Simulation summary

compound  system  theory  remark  result
amorphous SiO2 with 4.1 OH per nm²  reaction O-[C3H9Si]* + HfCp(NMe2)3 → O-Hf(C5H5)(NMe2)2* + [C3H9Si]NMe2 (HfCp(NMe2)3 = (cyclopentadienyl)tris(dimethylamido)hafnium) at a full inhibitor layer of (dimethylamino)trimethylsilane (bound by SiMe3(NMe2) + H* → SiC3H9* + C2H7N; 2.8 per nm²), 1.45 nm² cell  ωB97M-V//r²SCAN+rVV10  not checked against measurements; an unconfirmed saddle; one patch of a glass that a learned potential made; the slab has a lower form  transition-state energy (relative to the separated reactants) 1.73 eV; activation barrier (from the adsorbed state) 2.49 eV
bare (0001) face of ruthenium  reaction Hf(NMe2)4 → C8H23HfN4* + H* (by C-H scission; Hf(NMe2)4 = tetrakis(dimethylamido)hafnium) at a full inhibitor layer of thiophene (bound by thiophene → C4H4S*; 2.5 per nm²), 1.57 nm² supercell  rev-vdW-DF2//r²SCAN+rVV10  not checked against measurements  transition-state energy (relative to the separated reactants) -0.30 eV; activation barrier (from the adsorbed state) 0.50 eV; shift of the transition-state energy by the inhibitor (inhibited less uninhibited surface, each at its best site) 2.54 eV; reaction energy (from the separated reactants to the adsorbed products) -0.47 eV